Simulation summary

DFT (PBEsol) gives ordered Mo0.25W0.75O3 (space group Pm) (remark: doubtful: the cell and its end members may not have kept one structure) an energy of mixing from WO3 and MoO3 in the Pbcm structure of 2.003 meV/atom.
PET-OMAD-S (machine-learned potential) predicts that ordered Mo0.5W0.5O3 (space group Pma2) (remark: doubtful: the cell and its end members may not have kept one structure) has an energy of mixing from WO3 and MoO3 in the Pbcm structure of 3.353 meV/atom.